First-principles data

[MACE-MPA-0 (machine-learned potential)] intermetallic BaZn (space group R-3m, #166): relative energy E_rel vs. the CsCl-type polymorph = -12.02 meV atom⁻¹
[DFT (LDA)] ε-iron monosilicide: relative energy E_rel vs. the CsCl-type polymorph = -8.82 meV atom⁻¹
[rSCAN] ruthenium monosilicide (RuSi) (space group Pnma, #62) (remark: doubtful: it includes the strain energy of another functional's geometry): relative energy E_rel vs. the CsCl-type polymorph = 51.66 meV atom⁻¹
[SCAN+rVV10] cesium bromide (CsBr) (space group R3m, #160): relative energy E_rel vs. the CsCl-type polymorph = 51.18 meV atom⁻¹